Simulation summary

Calculations on Ge1 In1 O3(111) in C2/m with r²SCAN yield a surface formation energy of 1.14 J/m2.
With r²SCAN+rVV10, we obtain for Ba2 Ni1 Zn1(001) in Amm2 (no spin) a surface formation energy of 0.29 J/m2.
Calculations on Ba1 Ga6 Pd1(211) in P4/mmm with r²SCAN yield a surface formation energy of 0.91 J/m2.
With r²SCAN, we obtain for Mg2 N4 Si1 Sn1(102) in I-42m a surface formation energy of 1.91 J/m2.
With r²SCAN, we obtain for the (021) surface of Mn6CoRu in Cmmm a surface formation energy of 2.07 J/m2.
With r²SCAN, we obtain for the (111) surface of TaNb12Al3 in Pmmm a surface formation energy of 2.45 J/m2.
Calculations on Ca3 Mg1 Se4(210) in Pm-3m with r²SCAN+rVV10 yield a surface formation energy of 0.78 J/m2.
Calculations on Al1 C2 Nb3(20-21) in P6<sub>3</sub>/mmc with r²SCAN yield a surface formation energy of 2.31 J/m2.
Calculations on Ca1 S2 Se2 Y2(001) in P2/m with r²SCAN+rVV10 yield a surface formation energy of 0.67 J/m2.
With r²SCAN, we obtain for the (110) surface of Ca4RhIn in C2/c a surface formation energy of 0.66 J/m2.
Calculations on the (001) surface of TmZnAsO in P4/nmm with r²SCAN yield a surface formation energy of 0.79 J/m2.
Calculations on Ca1 Co2 O4(011) in Pmmn (no spin) with r²SCAN+U yield a surface formation energy of 1.73 J/m2.
Calculations on Cs2 Ge1 Li2 O4(010) in P-1 with r²SCAN yield a surface formation energy of 0.36 J/m2.
With r²SCAN, we obtain for ω-Hf(11-22) a surface formation energy of 2.00 J/m2.
With r²SCAN+rVV10, we obtain for Hf1 S1 Se2(201) in P2<sub>1</sub>/m (remark: perhaps lowered by a distortion) a surface formation energy of 0.37 J/m2.
With r²SCAN+rVV10, we obtain for the (10-1) face of (C<sub>4</sub>H<sub>4</sub>N<sub>2</sub>)(C<sub>2</sub>I<sub>2</sub>) in P-1 a surface formation energy of 0.21 J/m2.
Calculations on Ga2 Mg4 Sr1(010) in Cmmm with r²SCAN yield a surface formation energy of 0.80 J/m2.
Calculations on Co1 Ga4(11-23) in R-3m (no spin) with r²SCAN yield a surface formation energy of 0.98 J/m2.
Calculations on Ba1 O3 Sr2(10-13) in P-3m1 with r²SCAN yield a surface formation energy of 0.65 J/m2.
Calculations on In1 Mg2 O6 Sb1(0001) in R3 with r²SCAN yield a surface formation energy of 1.44 J/m2.
Calculations on Mn1 O6 Ru1 Sr2(103) in I4/m with r²SCAN yield a surface formation energy of 1.23 J/m2.
Calculations on the (01-15) surface of PbTiS2 in R-3m with r²SCAN yield a surface formation energy of 0.43 J/m2.
Calculations on the (210) face of dimorphite (As<sub>4</sub>S<sub>3</sub>) with r²SCAN+rVV10 yield a surface formation energy of 0.16 J/m2.
With r²SCAN, we obtain for double perovskite Ca<sub>3</sub>WO<sub>6</sub>(10-2) (remark: perhaps lowered by a distortion) a surface formation energy of 1.14 J/m2.